With r2SCAN+rVV10, we obtain for Si(110), with one H on each top Si atom, after adsorbing 4.8 HF per nm² (1.25 nm² cell) (remark: a rebuilt layer, which a real surface needn't reach) a no. of broken back bonds (whole cell) of 6.